{"formula": "adsorbed SiH3I on the Ru/Si-terminated (110) surface of CsCl-type RuSi", "xc": "detailed balance with unit sticking on optB88-vdW//rev-vdW-DF2", "remark": "the same calculation in rev-vdW-DF2 missed its lab check on binding energies; a pose with a barely broken bond is lower; some starts fell apart, so it may be short-lived", "desorption rate constant at 200 °C, log10(k/s⁻¹)": 0.1, "desorption rate constant at 300 °C, log10(k/s⁻¹)": 3.0, "desorption rate constant at 400 °C, log10(k/s⁻¹)": 5.0}
{"formula": "MoO2I* on Si-terminated t-MoSi2(112)", "xc": "detailed balance with unit sticking on RPBE//rev-vdW-DF2", "remark": "the same calculation in rev-vdW-DF2 missed its lab check on binding energies; the surface itself rearranges", "desorption rate constant at 200 °C, log10(k/s⁻¹)": -19.5, "desorption rate constant at 300 °C, log10(k/s⁻¹)": -12.8, "desorption rate constant at 400 °C, log10(k/s⁻¹)": -8.1}
{"formula": "cyclic CH(CH3)CH2CH2CH2CH2 adsorbed on the Ir(111) surface", "xc": "detailed balance with unit sticking on optB88-vdW//rev-vdW-DF2", "remark": "the same calculation in rev-vdW-DF2 missed its lab check on binding energies", "desorption rate constant at 200 °C, log10(k/s⁻¹)": 7.4, "desorption rate constant at 300 °C, log10(k/s⁻¹)": 9.1, "desorption rate constant at 400 °C, log10(k/s⁻¹)": 10.2}
{"formula": "Ni(iPr-amd)2 adsorbed on Ni-terminated δ-Ni2Si(100) (axes b < a < c)", "case": "iPr-amd: N,N'-diisopropylacetamidinate", "xc": "detailed balance with unit sticking on rev-vdW-DF2", "remark": "this method missed its lab check on binding energies", "desorption rate constant at 200 °C, log10(k/s⁻¹)": -11.6, "desorption rate constant at 300 °C, log10(k/s⁻¹)": -5.8, "desorption rate constant at 400 °C, log10(k/s⁻¹)": -1.7}
{"formula": "CH2NH on the Ni/Si-terminated (111) surface of NiSi", "xc": "detailed balance with unit sticking on optB88-vdW//rev-vdW-DF2", "remark": "the same calculation in rev-vdW-DF2 missed its lab check on binding energies", "desorption rate constant at 200 °C, log10(k/s⁻¹)": -6.4, "desorption rate constant at 300 °C, log10(k/s⁻¹)": -2.2, "desorption rate constant at 400 °C, log10(k/s⁻¹)": 0.8}
{"formula": "Zn(C2H5)F adsorbed on Ru(0001)", "xc": "detailed balance with unit sticking on rev-vdW-DF2", "remark": "this method missed its lab check on binding energies", "desorption rate constant at 200 °C, log10(k/s⁻¹)": 0.9, "desorption rate constant at 300 °C, log10(k/s⁻¹)": 3.5, "desorption rate constant at 400 °C, log10(k/s⁻¹)": 5.3}
{"formula": "atomic F adsorbed on Si-terminated MnP-type RhSi(011) (axes b < a < c)", "xc": "detailed balance with unit sticking on optB88-vdW//rev-vdW-DF2", "remark": "the same calculation in rev-vdW-DF2 missed its lab check on binding energies", "desorption rate constant at 200 °C, log10(k/s⁻¹)": -43.3, "desorption rate constant at 300 °C, log10(k/s⁻¹)": -33.2, "desorption rate constant at 400 °C, log10(k/s⁻¹)": -26.1}
{"formula": "HCl_ads on molybdenum (110)", "xc": "detailed balance with unit sticking on r²SCAN+rVV10//rev-vdW-DF2", "remark": "the same calculation in rev-vdW-DF2 missed its lab check on binding energies; some starts fell apart, so it may be short-lived", "desorption rate constant at 200 °C, log10(k/s⁻¹)": 9.8, "desorption rate constant at 300 °C, log10(k/s⁻¹)": 10.4, "desorption rate constant at 400 °C, log10(k/s⁻¹)": 10.9}